DFT results

TiMnK2Se4 in I-4
functional: r2SCAN
formation energy from the elements: -1.3 eV/atom